DFT results

r2SCAN gives SnAl₂Ca₆ (space group Immm) a calculated band-gap energy of 0.0 eV.
r2SCAN+rVV10 gives HfCrTe₄ (space group P2/m) a ΔHf of -0.7 eV atom⁻¹.
r2SCAN gives In₃Ba₇N₂ (space group Cmmm) a ΔHf of -0.6 eV atom⁻¹.
r2SCAN predicts that Ga₄Rh₅La₂ (space group Fmmm) has a hyperbolic window width of 0.00 eV and an average interband ε₂ between 800 and 2500 nm of 47.
r2SCAN+U predicts that Na₆Co(SO₄)₄·4H₂O (space group P1̄) has an average QTAIM charge of Na of 0.90 e, an average QTAIM charge of Co of 1.47 e, an average QTAIM charge of H of 0.64 e, an average QTAIM charge of S of 4.07 e and an average QTAIM charge of O of -1.41 e.
r2SCAN predicts that Ru₄YLa (space group R3m) has an average QTAIM charge of La of 1.27 e, an average QTAIM charge of Y of 1.63 e and an average QTAIM charge of Ru of -0.73 e.
r2SCAN+rVV10 gives Ag₂BaTe₂Se₆ (space group P1̄) an electron occupation of the 5p subshell per tellurium atom of 3.3, an electron occupation of the 4p subshell per selenium atom of 4.7 and a centre of gravity of the occupied Se 4p states with respect to the top of the valence band of -2.54 eV.
r2SCAN + spin-orbit coupling gives Cr₂GeS₄ (space group Fd3̄m) an orbital moment of Cr for a-axis magnetisation of -0.019 Bohr magnetons.
r2SCAN+rVV10 predicts that PtAg₃I₂Cl₆ (space group C2/m) has a calculated band-gap energy of 0.0 eV.
r2SCAN gives CaCo2Si2N (space group I4/mmm) an orbital-resolved DOS at EF for Ca 3d (eV⁻¹ per Ca atom) of 0.21, an orbital-resolved DOS at EF for Co 3d (eV⁻¹ per Co atom) of 0.92, an orbital-resolved DOS at EF for Si 3p (eV⁻¹ per Si atom) of 0.20 and an orbital-resolved DOS at EF for N 2p (eV⁻¹ per N atom) of 0.097.
r2SCAN gives CuAg₃S₂ (space group P1) an elastic constant C45 of -8.8 GPa, an elastic constant C46 of 2.0 GPa and an elastic constant C56 of -1.9 GPa.
r2SCAN predicts that Hf3Ti (space group Pmm2) has a DOS at the Fermi level of 0.69 per eV per atom.
r2SCAN+U gives CeCs₂Br₅ (space group Pnma) a depth of the other spin channel's band edge below the valence band maximum of 1.02 eV and a fully spin-polarised energy range at the bottom of the conduction band of 0.89 eV.
r2SCAN+U gives V₂MgO₄ (space group P1) a mh* (8° from a) of 9.1 m0 and a hole effective mass at 9° from the normal to the ac plane of 16 m0.
r2SCAN gives Pt₂Zr₂Ca (space group I4/mmm) an optical dielectric constant (real part, 633 nm) of 2.2 and an ε2 at 633 nm of 11.
r2SCAN predicts that Pt₃LaS₄ (space group Pm3̄n) has an average volume of lanthanum atoms by Bader partitioning of 18.8 Å³, an average volume of platinum atoms by Bader partitioning of 20.4 Å³ and an average volume of sulfur atoms by Bader partitioning of 18.1 Å³.
r2SCAN gives Zn₉Mg₂Ca₃ (space group Immm) an atomic volume of 19 Å³/atom.
r2SCAN + spin-orbit coupling predicts that Na₃K₂P₃O₁₀ (space group C2/c) has a spin-splitting energy ΔE (VB) of 0.00 meV, a linear-in-k valence-band spin-splitting parameter of 0.00 eV Å, a spin-orbit-induced spin splitting in the conduction band of 0.00 meV and a SOC-induced spin-splitting parameter α (conduction band) of 0.00 eV Å.
r2SCAN predicts that NbAg2Zn3 (space group P4/mmm) (remark: metallic, and in good metals electrons carry most of the heat) has a bulk modulus divided by modulus of rigidity of 2.83, a longitudinal elastic wave velocity (vl) of 4.45 km/s, a transverse sound velocity of 2.18 km/s, a mean acoustic wave velocity of 2.45 km/s, a θ_Debye of 292 K and a minimum lattice contribution to the thermal conductivity of 0.78 W/m·K.
r2SCAN gives In₂Ag₅O₆ (space group P3̄1m) a DOS at the Fermi level of 0.45 per eV per atom.
r2SCAN predicts that Os₂ThSi₂ (space group I4/mmm) has an optical dielectric constant (real part, 633 nm) of 8.5 and an ε2 at 633 nm of 8.4.
r2SCAN predicts that In₄Sc₂O₉ (space group P3̄c1) has an electron occupation of the 2p subshell per oxygen atom of 5.0 and a centre of gravity of the occupied O 2p states with respect to the top of the valence band of -1.72 eV.
r2SCAN gives Ba3Ce2NpN6 (space group C2/m) a modulus of the Ce atomic spin moment with SO coupling of 0.40 Bohr magnetons, a modulus of the Np atomic spin moment with SO coupling of 1.11 Bohr magnetons and a net spin magnetisation including spin-orbit coupling of 2.25 μB per formula unit.
r2SCAN predicts that RhHf2N2 (space group I4/mmm) has an average QTAIM charge of Rh of -0.70 e, an average QTAIM charge of Hf of 2.13 e and an average QTAIM charge of N of -1.78 e.
r2SCAN predicts that In₂Ni₂Y (space group P4/nmm) has an optical dielectric constant (real part, 633 nm) of -6.7 and an ε2 at 633 nm of 11.
r2SCAN predicts that InHf₂Mg (space group P4/mmm) has a bulk modulus B0 of 92 GPa.
r2SCAN gives In₂Zn₂Sr (space group I4/mmm) a DOS at the Fermi level of 0.36 per eV per atom.
r2SCAN+rVV10 predicts that Y₅Sb₂Te₂ (space group Cmce) has an average volume of yttrium atoms by Bader partitioning of 18.3 Å³, an average volume of antimony atoms by Bader partitioning of 37.5 Å³ and an average volume of tellurium atoms by Bader partitioning of 41.3 Å³.
r2SCAN predicts that NH₄PdCl₃ (space group P4̄m2) has a ΔHf of -0.7 eV atom⁻¹.
r2SCAN+U gives Cu₂MgMn₄P₆O₂₄ (space group P1) a bulk modulus B0 of 89 GPa.
r2SCAN gives Sc₄SbAsSe₂ (space group P2/m) an electron occupation of the 4s subshell per arsenic atom of 1.6, an As 4s-band center vs. EF (occupied states) of -11.64 eV, an electron occupation of the 4p subshell per arsenic atom of 4.1, an As 4p-band center vs. EF (occupied states) of -3.45 eV, an electron occupation of the 4p subshell per selenium atom of 4.8 and a Se 4p-band center vs. EF (occupied states) of -4.93 eV.
r2SCAN+rVV10 gives La₆AsP₃Se₂ (space group C2/m) a closest La–P contact distance of 2.96 Å, a closest La–As contact distance of 3.06 Å and a closest La–Se contact distance of 3.09 Å.